Computed values

Compound  System  Method  Remark  ¹⁷O C_Q [MHz]
InGaZnO<sub>4</sub> in the amorphous phase  O atom (bonded to 2 In and 1 Ga at 1.81 to 2.12 Å), pristine structure from quench run 3  LAK on r²SCAN geometries  such values missed their lab check; a learned potential made the glass  4.98